Calculated properties

r2SCAN-D4/SMD//B3LYP-D4 gives the aqueous cleavage of the Si-O bond of Si(OSiH3)F2-OSiH3 (a cluster model of SiO2) by water (helped by NH4⁺) (3 extra explicit H2O, [etchant] = 1 M, associative pathway) (remark: this method missed its lab check) a free energy of the pre-reaction complex with respect to the isolated reactants at 25 °C of 32.6 kJ/mol, a Gibbs free energy change at 25 °C from the separated reactants to transition state 1 (Si-O bond-forming step) of 45.4 kJ/mol, a relative Gibbs energy of intermediate 1 (adduct, 25 °C, separated reactants = 0) of 37.0 kJ/mol, a G_rel of the 2nd TS (H transfer, 25 °C, reference: reactants at infinite separation) of 34.9 kJ/mol, a ΔG(IM2) relative to isolated reactants (adduct, T = 25 °C) of 30.7 kJ/mol and a ΔG(separated reactants → adduct IM3) at 25 °C of 44.1 kJ/mol. r2SCAN-D4/SMD//B3LYP-D4 predicts that the aqueous cleavage of the Ge-Ge bond of GeH(GeH3)(SiH3)-GeH3 (a cluster model of SiGe) by water (3 further explicit waters, in pure water, direct path with no adduct) (remark: this method missed its lab check) has a free energy of the pre-reaction complex with respect to the isolated reactants at 25 °C of 19.3 kJ/mol, a Gibbs energy of the first transition state relative to the separated reactants (2 Ge-O bonds form and Ge-Ge breaks, 25 °C) of 179.2 kJ/mol, a G_rel of the intermediate after bond scission and attachment of a new group to the center (25 °C, reference: separated reactants) of 170.8 kJ/mol and a ΔGPC relative to isolated reactants (T = 25 °C) of 48.0 kJ/mol. r2SCAN-D4/SMD//B3LYP-D4 gives Hf-O bond scission by aqueous HF2⁻ in Hf(OH)3-OSi(OH)3 (a model cluster for Hf silicate) (pathway with the entering group first bound to the metal, at 1 M etchant with 3 more explicit waters) (remark: this method missed its lab check; includes the metal's uptake of water; the metal may hold too few waters; forms with a further bridge, which can be much lower, were left out) a free energy of the pre-reaction complex with respect to the isolated reactants at 25 °C of -68.0 kJ/mol, a Gibbs free energy change at 25 °C from the separated reactants to transition state 1 (Hf-F bond-forming step) of -36.1 kJ/mol, a G_rel of the 1st intermediate (intact bond, new metal-bound group other than H2O, T = 25 °C, referenced to separated reactants) of -105.4 kJ/mol, a Gibbs energy at 25 °C of the second transition state, where the hafnium–fluorine bond forms, referenced to infinitely separated reactants of -52.3 kJ/mol, a relative Gibbs energy ΔG of INT2 (bond uncleaved, incoming non-water group bound to the metal, 25 °C, separated reactants as zero) of -123.5 kJ/mol and a free energy at 25 °C of the third activated complex (2 hydrogen transfers) with the separated reactants taken as zero of -91.9 kJ/mol. PBE0-D3(BJ)/SMD//B3LYP-D4 predicts that Si-N bond scission by aqueous NH3 in Si(NHSiH3)2(OH)-NHSiH3 (a model cluster for Si3N4) (3 extra explicit H2O, [etchant] = 1 M, associative pathway) (remark: this method missed its lab check) has a free energy of the pre-reaction complex with respect to the isolated reactants at 25 °C of 16.7 kJ/mol, a Gibbs free energy change at 25 °C from the separated reactants to transition state 1 (Si-N bond-forming step) of 91.1 kJ/mol, a ΔG(INT) vs. separated reactants (adduct, 25 °C) of 79.7 kJ/mol and a ΔGPC relative to isolated reactants (T = 25 °C) of 30.7 kJ/mol. ωB97M-V/SMD//B3LYP-D4 gives the aqueous cleavage of the Hf-O bond of Hf(OH)3-OAl(OH)2(H2O) (a cluster model of doped or mixed HfO2) by HF2⁻ (pathway with the entering group first bound to the metal, at 1 M etchant with 3 more explicit waters) (remark: this method missed its lab check; includes the metal's uptake of water; the metal may hold too few waters; forms with a further bridge, which can be much lower, were left out) a free energy of the pre-reaction complex with respect to the isolated reactants at 25 °C of -67.6 kJ/mol, a Gibbs free energy change at 25 °C from the separated reactants to transition state 1 (Hf-F bond-forming step) of -34.1 kJ/mol, a G_rel of the 1st intermediate (intact bond, new metal-bound group other than H2O, T = 25 °C, referenced to separated reactants) of -114.6 kJ/mol, a Gibbs energy at 25 °C of the second transition state, where the hafnium–fluorine bond forms, referenced to infinitely separated reactants of -53.8 kJ/mol, a relative Gibbs energy ΔG of INT2 (bond uncleaved, incoming non-water group bound to the metal, 25 °C, separated reactants as zero) of -141.3 kJ/mol and a relative Gibbs energy of TS3 (Hf-O scission, 25 °C, separated reactants = 0) of -83.2 kJ/mol. r2SCAN-D4/SMD//B3LYP-D4 predicts that splitting of SiF3–CH3 (a cluster mimicking low-k organosilica) at the Si–C bond by OH⁻ under aqueous conditions (4 extra explicit H2O, [etchant] = 1 M, associative pathway) (remark: this method missed its lab check) has a free energy of the pre-reaction complex with respect to the isolated reactants at 25 °C of 31.8 kJ/mol, a relative Gibbs energy of intermediate 1 (adduct, 25 °C, separated reactants = 0) of -39.3 kJ/mol, a Gibbs energy at 25 °C of the second transition state, where the silicon–oxygen bond forms, referenced to infinitely separated reactants of 5.4 kJ/mol, a ΔG(IM2) relative to isolated reactants (adduct, T = 25 °C) of 1.2 kJ/mol, a Gibbs energy of the third transition state relative to the separated reactants (Si-C breaks and H transfer, 25 °C) of 84.8 kJ/mol and a ΔGPC relative to isolated reactants (T = 25 °C) of -146.2 kJ/mol. LC-ωPBE-D3(BJ)/SMD//B3LYP-D4 predicts that Si-Si bond cleavage in Si(SiH3)F2-SiH3 (a cluster model of silicon) by HF2⁻ in aqueous solution (3 extra explicit H2O, [etchant] = 1 M, associative pathway) (remark: this method missed its lab check) has a free energy of the pre-reaction complex with respect to the isolated reactants at 25 °C of 22.4 kJ/mol, a relative Gibbs energy of intermediate 1 (adduct, 25 °C, separated reactants = 0) of 5.2 kJ/mol, a ΔG‡ of TS2 (Si–F bond making with H transfer, 25 °C) measured from the separated reactants of 42.7 kJ/mol, a ΔG(IM2) relative to isolated reactants (adduct, T = 25 °C) of 36.4 kJ/mol, a Gibbs energy of the third transition state relative to the separated reactants (Si-Si breaks, 25 °C) of 84.2 kJ/mol and a G(Int3) − G(separated reactants) at 25 °C (Int3: bond cleaved, new group on the centre) of 50.1 kJ/mol. ωB97M-V/C-PCM//B3LYP-D4 predicts that the reaction of H3O⁺(aq) with the SnO2 model cluster Sn(OH)3-OSn(OH)3 that hydrolyzes the Sn–O bond (extra explicit H2O: 4, etchant: 1 mol/L, reaction type: hydrolysis) (remark: this method missed its lab check; includes the metal's uptake of water; the metal may hold too few waters; forms with a further bridge, which can be much lower, were left out) has a free energy of the pre-reaction complex with respect to the isolated reactants at 25 °C of -70.3 kJ/mol, a Gibbs free energy of activation for Sn–O bond cleavage at 25 °C relative to the separated reactants of -32.9 kJ/mol and a ΔGPC relative to isolated reactants (T = 25 °C) of -68.0 kJ/mol. ωB97M-V/C-PCM//B3LYP-D4 gives the aqueous cleavage of the Hf-O bond of Hf(OH)3-OY(OH)2(H2O) (a cluster model of doped or mixed HfO2) by water (hydrolytic cleavage in neat water with 3 additional explicit waters) (remark: this method missed its lab check; includes the metal's uptake of water; the metal may hold too few waters; forms with a further bridge, which can be much lower, were left out) a free energy of the pre-reaction complex with respect to the isolated reactants at 25 °C of -148.0 kJ/mol, a Gibbs free energy of activation for Hf–O bond cleavage at 25 °C relative to the separated reactants of -65.0 kJ/mol and a ΔGPC relative to isolated reactants (T = 25 °C) of -51.4 kJ/mol. ωB97M-V/C-PCM//B3LYP-D4 predicts that the cleavage of the Ga–N bond by NH3 in water for the Ga(OH)2(H2O)-NHGa(OH)2(H2O) cluster model of GaN (pathway with the entering group first bound to the metal, at 1 M etchant with 3 more explicit waters) (remark: this method missed its lab check; includes the metal's uptake of water; the metal may hold too few waters; forms with a further bridge, which can be much lower, were left out) has a free energy of the pre-reaction complex with respect to the isolated reactants at 25 °C of -26.3 kJ/mol, a Gibbs free energy change at 25 °C from the separated reactants to transition state 1 (Ga-N bond-forming step) of 14.5 kJ/mol, a ΔG(INT) relative to isolated reactants (bond unbroken, new metal-bound group other than H₂O, T = 25 °C) of -15.1 kJ/mol, a G_rel(TS2) at 25 °C (Ga–N bond rupture, isolated reactants = 0) of 28.2 kJ/mol and a ΔGPC relative to isolated reactants (T = 25 °C) of -28.1 kJ/mol. PBE0-D3(BJ)/SMD//B3LYP-D4 gives H3O⁺-assisted B–O bond scission by aqueous HF in the B(OH)F–OSi(OH)3 cluster model of borosilicate glass (microsolvated by 3 additional H2O, c(preassociated etchant) = 1 mol/L, associative path) (remark: this method missed its lab check) a free energy of the pre-reaction complex with respect to the isolated reactants at 25 °C of 21.0 kJ/mol, a Gibbs free energy difference ΔG at 25 °C of transition state 1 (B-F formation accompanied by H transfer) with respect to the sum of the isolated reactants of 34.4 kJ/mol, a relative Gibbs energy of intermediate 1 (adduct, 25 °C, separated reactants = 0) of 4.2 kJ/mol, a G_rel of the 2nd TS (H transfer, 25 °C, reference: reactants at infinite separation) of 13.0 kJ/mol, a ΔG(IM2) relative to isolated reactants (adduct, T = 25 °C) of 9.4 kJ/mol and a ΔGPC relative to isolated reactants (T = 25 °C) of -4.0 kJ/mol. ωB97M-V/SMD//B3LYP-D4 gives the splitting of the germanium–hydrogen bond of GeH(SiH3)F–H (a cluster mimicking SiGe) by the HF2⁻ anion in water (3 extra explicit H2O, [etchant] = 1 M, associative pathway) (remark: this method missed its lab check) a free energy of the pre-reaction complex with respect to the isolated reactants at 25 °C of 14.2 kJ/mol, a ΔG(INT) vs. separated reactants (adduct, 25 °C) of 13.8 kJ/mol, a relative Gibbs energy of TS2 (Ge-H cleavage and H transfer, 25 °C, separated reactants = 0) of 116.9 kJ/mol and a ΔGPC relative to isolated reactants (T = 25 °C) of -12.9 kJ/mol. PBE0-D3(BJ)/SMD//B3LYP-D4 predicts that the Ge(GeH3)F2-H + HO2⁻ reaction (aqueous Ge–H oxidation, Ge cluster model) (with 3 extra water molecules treated explicitly, 1 mol L⁻¹ etchant, oxidation via a multistep mechanism) (remark: this method missed its lab check) has a free energy of the pre-reaction complex with respect to the isolated reactants at 25 °C of 25.7 kJ/mol, a ΔG(INT) vs. separated reactants (adduct, 25 °C) of -22.9 kJ/mol, a ΔG(TS2) vs. separated reactants (O–H formation, Ge–H and O–O scission, H transfer, 25 °C) of 70.2 kJ/mol and a ΔGPC relative to isolated reactants (T = 25 °C) of -419.0 kJ/mol. PBE0-D3(BJ)/SMD//B3LYP-D4 gives the aqueous cleavage of the Si-F bond of Si(OH)3-F by HO2⁻ (keeping its O-O bond) (3 extra explicit H2O, [etchant] = 1 M, associative pathway) (remark: this method missed its lab check) a free energy of the pre-reaction complex with respect to the isolated reactants at 25 °C of -25.9 kJ/mol, a Gibbs free energy change at 25 °C from the separated reactants to transition state 1 (Si-O bond-forming step) of 11.1 kJ/mol, a ΔG(INT) vs. separated reactants (adduct, 25 °C) of -16.1 kJ/mol, a G_rel(TS2) at 25 °C (Si–F bond rupture, isolated reactants = 0) of 13.4 kJ/mol and a ΔGPC relative to isolated reactants (T = 25 °C) of -19.8 kJ/mol. ωB97M-V/C-PCM//B3LYP-D4 predicts that Si-O bond breaking by F⁻(aq) in SiO2 modeled as a Si(OH)F2-OSi(OH)3 cluster (3 extra explicit H2O, [etchant] = 1 M, associative pathway) (remark: this method missed its lab check) has a free energy of the pre-reaction complex with respect to the isolated reactants at 25 °C of -19.9 kJ/mol, a Gibbs free energy change at 25 °C from the separated reactants to transition state 1 (Si-F bond-forming step) of 0.8 kJ/mol, a relative Gibbs energy of intermediate 1 (adduct, 25 °C, separated reactants = 0) of -33.6 kJ/mol, a Gibbs energy at 25 °C of the second transition state, where the silicon–oxygen bond forms, referenced to infinitely separated reactants of 2.5 kJ/mol, a ΔG(IM2) relative to isolated reactants (adduct, T = 25 °C) of -3.0 kJ/mol and a ΔG of TS3 vs. separated reactants (Si-O bond breaking, 3 H transfers, 25 °C) of 43.8 kJ/mol. LC-ωPBE-D3(BJ)/SMD//B3LYP-D4 gives the aqueous cleavage of the Si-O bond of SiF3-OSi(OH)3 (a cluster model of SiO2) by H3PO4 with H3O⁺ (3 further explicit waters, etchant at 1 mol/L, its parts already together, associative path) (remark: this method missed its lab check) a free energy of the pre-reaction complex with respect to the isolated reactants at 25 °C of 21.8 kJ/mol, a relative Gibbs energy of intermediate 1 (adduct, 25 °C, separated reactants = 0) of 16.8 kJ/mol, a ΔG(IM2) relative to isolated reactants (adduct, T = 25 °C) of 39.2 kJ/mol, a ΔG(separated reactants → adduct IM3) at 25 °C of 40.1 kJ/mol, a fourth transition-state free energy with respect to infinitely separated reactants (silicon–oxygen bond cleavage, 25 °C) of 49.2 kJ/mol and a ΔGPC relative to isolated reactants (T = 25 °C) of 22.3 kJ/mol. LC-ωPBE-D3(BJ)/SMD//B3LYP-D4 predicts that Si–Si bond breaking by HF attack on SiH(SiH3)(OH)-SiH3 in water (cluster model for Si) (3 extra explicit H2O, [etchant] = 1 M, associative pathway) (remark: this method missed its lab check) has a free energy of the pre-reaction complex with respect to the isolated reactants at 25 °C of 19.7 kJ/mol, a ΔG(INT) vs. separated reactants (adduct, 25 °C) of 60.3 kJ/mol, a relative Gibbs energy of TS2 at 25 °C (Si-Si bond cleavage and 2 H transfers, separated reactants = 0) of 102.6 kJ/mol and a ΔGPC relative to isolated reactants (T = 25 °C) of -81.9 kJ/mol. ωB97M-V/C-PCM//B3LYP-D4 predicts that the cleavage of the Sc–O bond by H3PO4 in water for the Sc(OH)F(H2O)-OSc(OH)2(H2O) cluster model of Sc2O3 (pathway with the entering group first bound to the metal, at 1 M etchant with 3 more explicit waters) (remark: this method missed its lab check; includes the metal's uptake of water; the metal may hold too few waters; forms with a further bridge, which can be much lower, were left out) has a free energy of the pre-reaction complex with respect to the isolated reactants at 25 °C of -92.0 kJ/mol, a Gibbs free energy change at 25 °C from the separated reactants to transition state 1 (Sc-O bond-forming step) of -95.4 kJ/mol, a G_rel of the 1st intermediate (intact bond, new metal-bound group other than H2O, T = 25 °C, referenced to separated reactants) of -152.7 kJ/mol, a relative Gibbs energy ΔG of INT2 (bond uncleaved, incoming non-water group bound to the metal, 25 °C, separated reactants as zero) of -114.5 kJ/mol and a ΔGPC relative to isolated reactants (T = 25 °C) of -104.7 kJ/mol. ωB97M-V/SMD//B3LYP-D4 predicts that the aqueous cleavage of the Al-O bond of Al(OH)2(H2O)-OSi(OH)3 (a cluster model of a silicate of Al) by HO2⁻ (keeping its O-O bond) (pathway with the entering group first bound to the metal, at 1 M etchant with 3 more explicit waters) (remark: this method missed its lab check; includes the metal's uptake of water; the metal may hold too few waters; forms with a further bridge, which can be much lower, were left out) has a free energy of the pre-reaction complex with respect to the isolated reactants at 25 °C of -68.9 kJ/mol, a Gibbs free energy of the first transition state (Al-O bond formation and 2 H transfers) relative to the separated reactants at 25 °C of -7.4 kJ/mol, a G_rel of the 1st intermediate (intact bond, new metal-bound group other than H2O, T = 25 °C, referenced to separated reactants) of -61.8 kJ/mol, a G(TS2, 2 H transfers) − G(separated reactants) at 25 °C of 1.7 kJ/mol, a relative Gibbs energy ΔG of INT2 (bond uncleaved, incoming non-water group bound to the metal, 25 °C, separated reactants as zero) of -18.2 kJ/mol and a relative Gibbs energy of TS3 (Al-O scission, 25 °C, separated reactants = 0) of -14.6 kJ/mol. PBE0-D3(BJ)/SMD//B3LYP-D4 gives the splitting of the germanium–hydrogen bond of Ge(SiH3)2(OH)–H (a cluster mimicking SiGe) by HF dissolved in water (3 extra explicit H2O, [etchant] = 1 M, associative pathway) (remark: this method missed its lab check) a free energy of the pre-reaction complex with respect to the isolated reactants at 25 °C of 13.4 kJ/mol, a Gibbs free energy of the first transition state (Ge-F bond formation and 4 H transfers) relative to the separated reactants at 25 °C of 63.2 kJ/mol, a ΔG(INT) vs. separated reactants (adduct, 25 °C) of 15.5 kJ/mol, a ΔG(TS2) vs. separated reactants (Ge-H breaks, 4 H transfers, 25 °C) of 117.6 kJ/mol and a ΔGPC relative to isolated reactants (T = 25 °C) of 5.7 kJ/mol. PBE0-D3(BJ)/SMD//B3LYP-D4 gives Si-O bond breaking by aqueous F⁻/NH4⁺ etchant in the Si(CH3)3-OSiH3 cluster model of low-k carbon-doped oxide (microsolvated by 3 additional H2O, c(preassociated etchant) = 1 mol/L, associative path) (remark: this method missed its lab check) a free energy of the pre-reaction complex with respect to the isolated reactants at 25 °C of 29.2 kJ/mol, a Gibbs free energy change at 25 °C from the separated reactants to transition state 1 (Si-F bond-forming step) of 87.3 kJ/mol, a ΔG(INT) vs. separated reactants (adduct, 25 °C) of 80.5 kJ/mol, a G_rel(TS2) at 25 °C (Si–O bond rupture, isolated reactants = 0) of 79.7 kJ/mol and a ΔGPC relative to isolated reactants (T = 25 °C) of 43.1 kJ/mol. LC-ωPBE-D3(BJ)/SMD//B3LYP-D4 gives the GeH(SiH3)2-SiH3 + CH3C(O)OOH reaction in water (Ge-Si bond oxidation, cluster model of SiGe) (one-step oxidation pathway at c_etchant = 1 M, model with 3 additional explicit H₂O) (remark: this method missed its lab check) a free energy of the pre-reaction complex with respect to the isolated reactants at 25 °C of 18.6 kJ/mol, a Gibbs energy of the transition state relative to the separated reactants (Ge-O forms, Si-O forms, Ge-Si breaks, O-O breaks and H transfer, 25 °C) of 130.3 kJ/mol and a ΔGPC relative to isolated reactants (T = 25 °C) of -389.0 kJ/mol. ωB97M-V/C-PCM//B3LYP-D4 predicts that Ge–O bond cleavage in Ge(OH)3-OGe(OH)3 (GeO2 cluster model) by HO2⁻ in aqueous solution with the anion's O–O bond left intact (3 extra explicit H2O, [etchant] = 1 M, associative pathway) (remark: this method missed its lab check) has a free energy of the pre-reaction complex with respect to the isolated reactants at 25 °C of -30.3 kJ/mol, a Gibbs free energy difference ΔG at 25 °C of transition state 1 (Ge-O formation accompanied by H transfer) with respect to the sum of the isolated reactants of -16.9 kJ/mol, a ΔG(INT) vs. separated reactants (adduct, 25 °C) of -50.9 kJ/mol, a G_rel(TS2) at 25 °C (Ge–O bond rupture, isolated reactants = 0) of -2.6 kJ/mol and a ΔGPC relative to isolated reactants (T = 25 °C) of -37.6 kJ/mol. LC-ωPBE-D3(BJ)/SMD//B3LYP-D4 gives the aqueous cleavage of the Si-O bond of Si(CH2NH2)(OH)2-OSiH3 (a cluster model of a low-k film or a silane's monolayer) by OH⁻ (3 extra explicit H2O, [etchant] = 1 M, associative pathway) (remark: this method missed its lab check) a free energy of the pre-reaction complex with respect to the isolated reactants at 25 °C of -32.6 kJ/mol, a Gibbs free energy difference ΔG at 25 °C of transition state 1 (Si-O formation accompanied by H transfer) with respect to the sum of the isolated reactants of 31.1 kJ/mol, a ΔG(INT) vs. separated reactants (adduct, 25 °C) of -2.9 kJ/mol, a G_rel(TS2) at 25 °C (Si–O bond rupture, isolated reactants = 0) of 15.4 kJ/mol and a ΔGPC relative to isolated reactants (T = 25 °C) of -21.4 kJ/mol. PBE0-D3(BJ)/SMD//B3LYP-D4 predicts that bond-breaking attack by aqueous OH⁻, with N(CH3)4⁺ present, on the Si–C bond of the low-k SiOCH model cluster Si(OSiH3)3–CH3 (microsolvated by 3 additional H2O, c(preassociated etchant) = 1 mol/L, associative path) (remark: this method missed its lab check) has a free energy of the pre-reaction complex with respect to the isolated reactants at 25 °C of 33.0 kJ/mol, a Gibbs free energy change at 25 °C from the separated reactants to transition state 1 (Si-O bond-forming step) of 60.2 kJ/mol, a ΔG(INT) vs. separated reactants (adduct, 25 °C) of 23.7 kJ/mol, a ΔG_TS2 relative to the free reactants (Si-C breaking with H transfer, T = 25 °C) of 132.9 kJ/mol and a ΔGPC relative to isolated reactants (T = 25 °C) of -100.8 kJ/mol. r2SCAN-D4/SMD//B3LYP-D4 predicts that the aqueous oxidation of the Si-As bond of SiH2(OH)-AsH2 (a cluster model of arsenic-doped silicon) by HO2⁻ (3 further explicit waters, etchant at 1 mol/L, multistep oxidation) (remark: this method missed its lab check) has a free energy of the pre-reaction complex with respect to the isolated reactants at 25 °C of -16.0 kJ/mol, a Gibbs free energy change at 25 °C from the separated reactants to transition state 1 (Si-O bond-forming step) of 22.1 kJ/mol, a ΔG(INT) vs. separated reactants (adduct, 25 °C) of -9.1 kJ/mol, a relative free energy ΔG of transition state 2 (H transfer accompanying As–O formation and rupture of Si–As and O–O) at 25 °C with the separated reactants taken as zero of -5.3 kJ/mol and a ΔGPC relative to isolated reactants (T = 25 °C) of -378.4 kJ/mol. ωB97M-V/SMD//B3LYP-D4 gives the Ge(GeH3)2(OH)-SiH3 + CH3C(O)OOH reaction in water (Ge-Si bond oxidation, cluster model of SiGe) (with 3 extra water molecules treated explicitly, 1 mol L⁻¹ etchant, oxidation via a multistep mechanism) (remark: this method missed its lab check) a free energy of the pre-reaction complex with respect to the isolated reactants at 25 °C of 15.0 kJ/mol, a free energy of the intermediate before bond cleavage with respect to the isolated reactants at 25 °C of 53.9 kJ/mol, a Gibbs energy of the second transition state relative to the separated reactants (Ge-O forms, Ge-Si breaks and O-O breaks, 25 °C) of 68.6 kJ/mol and a ΔGPC relative to isolated reactants (T = 25 °C) of -432.1 kJ/mol. r2SCAN-D4/SMD//B3LYP-D4 predicts that the aqueous cleavage of the Si-O bond of Si(OH)-O at a corner of the cube Si8O12, whose other corners bear H (a cluster model of SiO2) by H3PO4 (3 extra explicit H2O, [etchant] = 1 M, associative pathway) (remark: this method missed its lab check) has a free energy of the pre-reaction complex with respect to the isolated reactants at 25 °C of 9.3 kJ/mol, a Gibbs free energy change at 25 °C from the separated reactants to transition state 1 (Si-O bond-forming step) of 59.3 kJ/mol, a ΔG(INT) vs. separated reactants (adduct, 25 °C) of 54.7 kJ/mol, a G(TS2) − ΣG(isolated reactants) for Si–O bond breaking with 2 H transfers at 25 °C of 73.7 kJ/mol and a ΔGPC relative to isolated reactants (T = 25 °C) of 20.2 kJ/mol. r2SCAN-D4/SMD//B3LYP-D4 predicts that Si-H cleavage by HF2⁻(aq) in Si(SiH3)F2-H (cluster model for Si) (3 extra explicit H2O, [etchant] = 1 M, associative pathway) (remark: this method missed its lab check) has a free energy of the pre-reaction complex with respect to the isolated reactants at 25 °C of 14.3 kJ/mol, a Gibbs free energy change at 25 °C from the separated reactants to transition state 1 (Si-F bond-forming step) of 16.4 kJ/mol, a relative Gibbs energy of intermediate 1 (adduct, 25 °C, separated reactants = 0) of -8.4 kJ/mol, a ΔG‡ of TS2 (Si–F bond making with H transfer, 25 °C) measured from the separated reactants of 21.1 kJ/mol, a ΔG(IM2) relative to isolated reactants (adduct, T = 25 °C) of 18.0 kJ/mol and a Gibbs energy of the third transition state relative to the separated reactants (Si-H breaks and H transfer, 25 °C) of 7.6 kJ/mol. ωB97M-V/SMD//B3LYP-D4 predicts that the aqueous cleavage of the Ti-N bond of Ti(NH2)3-NHTi(NH2)3 (a cluster model of a nitrogen-rich nitride of Ti) by OH⁻ (extra explicit H2O: 3, etchant: 1 mol/L, reaction type: hydrolysis) (remark: this method missed its lab check; includes the metal's uptake of water; the metal may hold too few waters; forms with a further bridge, which can be much lower, were left out) has a free energy of the pre-reaction complex with respect to the isolated reactants at 25 °C of -312.5 kJ/mol, a Gibbs free energy of activation for Ti–N bond cleavage at 25 °C relative to the separated reactants of -281.3 kJ/mol and a ΔGPC relative to isolated reactants (T = 25 °C) of -298.8 kJ/mol. ωB97M-V/C-PCM//B3LYP-D4 gives aq. H2O2 oxidation of Ge(SiH3)(OH)2-SiH3 (Ge-Si bond, SiGe cluster model) (with 6 extra water molecules treated explicitly, 1 mol L⁻¹ etchant, oxidation via a multistep mechanism) (remark: this method missed its lab check) a free energy of the pre-reaction complex with respect to the isolated reactants at 25 °C of 13.1 kJ/mol, a Gibbs free energy of the first transition state (Si-O bond formation and 3 H transfers) relative to the separated reactants at 25 °C of 88.0 kJ/mol, a Gibbs free energy of the first intermediate (bond intact) relative to the separated reactants at 25 °C of 35.3 kJ/mol, a relative Gibbs free energy of intermediate 2 at 25 °C (bond broken and not replaced, separated reactants = 0) of 22.3 kJ/mol, a Gibbs energy of the third transition state relative to the separated reactants (Ge-O forms, O-O breaks and 2 H transfers, 25 °C) of 76.3 kJ/mol and a ΔGPC relative to isolated reactants (T = 25 °C) of -444.1 kJ/mol. ωB97M-V/C-PCM//B3LYP-D4 gives aqueous hydrolysis of the silicon–nitrogen bond by H2O in silicon nitride modeled as the Si(OH)3-NH2 cluster (extra explicit H2O: 6, medium: pure water, mechanism: associative) (remark: this method missed its lab check) a free energy of the pre-reaction complex with respect to the isolated reactants at 25 °C of 12.9 kJ/mol, a Gibbs free energy change at 25 °C from the separated reactants to transition state 1 (Si-O bond-forming step) of 42.4 kJ/mol, a relative Gibbs energy of intermediate 1 (adduct, 25 °C, separated reactants = 0) of 40.3 kJ/mol, a ΔG(IM2) relative to isolated reactants (adduct, T = 25 °C) of 52.2 kJ/mol, a ΔG(separated reactants → adduct IM3) at 25 °C of -6.9 kJ/mol and a fourth transition-state free energy with respect to infinitely separated reactants (silicon–nitrogen bond cleavage, 25 °C) of 0.9 kJ/mol.